Simulation summary

PBEsol ΔSCF on r2SCAN+rVV10 geometries run on bare Ti(0001), Si atom (in C4H10NSi; bonded to N and 2 C, and to 2 Ti of the surface) of reacted SiMe2(NMe2)2 (split into C4H10NSi (on Ti), 2 × H (on Ti) and C2H6N (on Ti)), coverage 0.84 per nm² (remark: not checked against measurements; other products may be lower) finished: core-level Si 2p3/2 binding-energy shift (relative to Si bonded to 2 N and 2 C in gaseous SiMe2(NMe2)2, after adding the adsorbate-free surface's work function) = -1.18 eV
r2SCAN ΔSCF on r2SCAN+rVV10 geometries run on trimethylsilylated α-cristobalite SiO₂(101) (2.4 OSiMe3/nm², 2.4 OH/nm²), C atom (in CH2; bonded to 2 H, and to C and Si of the surface) of reacted CH2 (turned into C2H5 (with CH3 from the slab, on Si)), areal coverage of 0.61 per square nanometer (remark: not checked against measurements; one of several forms of this termination; other products may be lower) finished: core-level C 1s binding-energy shift (relative to C bonded to 4 H in gaseous CH4) = -2.03 eV, initial-state part of the C 1s shift (relative to C bonded to 4 H in gaseous CH4) = -0.17 eV, final-state (screening) part of the C 1s shift (relative to C bonded to 4 H in gaseous CH4) = -1.86 eV